Simulation summary

MeOH adsorbed on α-cristobalite SiO2(101) with 4.9 F per nm², coverage 0.61 per nm², intact
functional: RPBE-D3//r2SCAN+rVV10
remark: not checked against measurements
adsorption energy (negative if bound): -0.32 eV